PbZrO3 (space group Pbam), Ru on Zr's site by r²SCAN with HSE06 band edges (remark: a further charge may be stable; the carriers may be the host's own; a charge may not be stable) → highest stable charge 4 e
ferroelectric LiTaO3 (space group R3c), Be on Li's site by DD-RSH-CAM (remark: a further charge may be stable; this method missed its lab check) → highest stable charge 1 e, lowest stable charge 0.00 e
Zn4SeS3 (space group P-43m), Ni on Zn's site, an ordered alloy by r²SCAN with HSE06 band edges (remark: this method missed its lab check) → highest stable charge 1 e, lowest stable charge -1 e
cubic aluminum antimonide, Br_Sb defect by hybrid DFT (HSE06) (remark: a further charge may be stable) → highest stable charge 2 e, lowest stable charge 0.00 e
tungsten trioxide (WO3) (space group P21/c, no. 14), Ba_W defect by DD-RSH-CAM (remark: a further charge may be stable) → highest stable charge 0.00 e, lowest stable charge -4 e
HfSiO4 (space group I41/amd), Pd on Si's site by r²SCAN with HSE06 band edges (remark: the carriers may be the host's own; a charge may not be stable) → highest stable charge 2 e
ordered Mg0.75Cd0.25Te (space group P-43m, no. 215), Ta_i defect, chemically ordered alloy by DD-RSH-CAM (remark: a lower state may be missing; a further charge may be stable; this method missed its lab check) → highest stable charge 3 e, lowest stable charge -1 e
tantalum(V) nitride (Ta3N5) (space group Cmcm, no. 63), Pb_Ta defect, Wyckoff position 8f, coordinated by 6 N at 2.09 Å on average by r²SCAN with HSE06 band edges (remark: a further charge may be stable; this method missed its lab check) → highest stable charge 3 e